First-principles data

InGa$_2$AlSb$_4$ [R3m], Al$_{\mathrm{Ga}}^{0}$ (site 1 of 2), 32-atom supercell, referenced to the pure elements by PET-MAD-S 1.6 (machine-learned potential) -> formation energy -0.05 eV
LiGe$_2$N$_3$ [Cmc2$_1$] by PET-MAD-S 1.6 (machine-learned potential) -> formation energy -0.48 eV per atom
Zr$_3$Se$_4$Te$_2$ [P3m1], F$_{\mathrm{i}}^{0}$, supercell of 36 atoms by LDA -> density of states within about 0.4 eV of the Fermi level 0.228 states/eV per atom
PbGe(11-20) surface [P3m1], 7.8 Å thin film by GGA-PBEsol -> mean distance to the nearest neighbour 2.781 Å, distance between the film's outermost nuclei 6.605 Å, shortest distance between two atoms 2.545 Å
W$_2$SSe$_3$ [P3m1], Va$_{\mathrm{S}}^{0}$, supercell of 24 atoms by PBE+D3(BJ) -> mean outward shift of the defect site's first shell of neighbours -0.046 Å, largest shift of a host atom 0.054 Å
AuAg(10-10) surface [R-3m], 4.2 Å thin film by GGA-PBE -> mean distance to the nearest neighbour 2.848 Å, distance between the film's outermost nuclei 2.507 Å, shortest distance between two atoms 2.837 Å
FeMoSi$_2$ [P2$_1$] by GGA-PBEsol -> lattice constant a 4.661 Å, lattice constant b 4.633 Å, lattice constant c 4.685 Å, density 6.829 g/cm³, mean distance to the nearest neighbour 2.337 Å, β of the conventional cell 91.14 °
marcasite-type osmium diphosphide [Pnnm] by GGA-PBEsol -> calculated smallest direct gap 1.127 eV
indium monotelluride (InTe) [R3m], As$_{\mathrm{Te}}$ (site 2 of 2), substitution level 1/14 by r2SCAN+D3(BJ) -> lattice constant a 4.321 Å, lattice constant c 26.06 Å, mean distance from the doped site to its 3 nearest neighbours 2.615 Å, change in volume per atom -2.307 %
Sc$_3$InN$_4$(010) surface [C2/m], 6.4 Å thin film by GGA-PBE -> electron affinity 3.10 eV
TaVC [P3m1], Ta$_{\mathrm{V}}^{0}$, 27-atom supercell, referenced to the pure elements by r²SCAN -> formation energy -0.09 eV
Mn$_2$IrPt(001) surface [C2/m], 4.3 Å thin film by GGA-PBEsol (remark: not the ground state) -> mean distance to the nearest neighbour 2.548 Å, distance between the film's outermost nuclei 2.436 Å, shortest distance between two atoms 2.526 Å
PdNiGe$_2$(100) surface [Pmn2$_1$], 3.5 Å thin film by GGA-PBE (remark: doubtful: it includes the strain energy of another functional's geometry) -> surface energy 0.97 J/m²
NaCl-type lithium hydride by GGA-PBE -> lattice constant a 4.025 Å; vs experimental value: a = 4.083 Å (fcc)
CuAu-I ordered InGaAs$_2$, Zn$_{\mathrm{Ga}}$, substitution level 1/8 by optB88-vdW (remark: doubtful: it includes the strain energy of another functional's geometry) -> substitution energy 0.49 eV
HfZrBr$_8$ [P2], Br$_{\mathrm{i}}^{0}$, supercell of 30 atoms by PBE+D3(BJ) -> net spin moment of the cell 1 μB, largest spin moment on one atom 0.326 μB
LuVSe4 [I41/amd] by GGA-PBEsol -> formation energy -0.90 eV per atom
SnGe$_6$Pb [P3m1], Bi$_{\mathrm{Ge}}$ (site 4 of 6), substitution level 1/24 by LDA -> lattice constant a 4.185 Å, lattice constant c 13.79 Å, mean distance from the doped site to its 4 nearest neighbours 2.782 Å, change in volume per atom 2.436 %
NiAs-type molybdenum mononitride(10-10) surface [P6$_3$/mmc], 10.0 Å thin film by GGA-PBEsol -> density of states within about 0.2 eV of the Fermi level 0.754 states/eV per atom
TiCrP(10-10) surface [P-62m], 11.0 Å thin film by GGA-PBEsol (remark: doubtful) -> mean distance to the nearest neighbour 2.369 Å, distance between the film's outermost nuclei 9.627 Å, shortest distance between two atoms 2.253 Å
CdCuAl$_4$O$_8$ [F-43m] by GGA-PBE -> largest spin moment on one atom 0.597 μB
indium(III) fluoride (InF$_3$) [R-3c] by GGA-PBE (remark: doubtful) -> lattice constant a 5.589 Å; vs experimental value: a = 5.419, c = 14.43 Å (VF3 type)
NiFe [P4/mmm] by EAM (force field) -> volume 11.3 Å³ per atom
SnGe$_2$SiO$_8$ [C2/m], Cl$_{\mathrm{O}}$ (next to 2 Ge and 1 Si), 12.5% Cl-doped by LDA (remark: doubtful) -> net spin moment of the cell 0.000 μB, largest spin moment on one atom 0.000 μB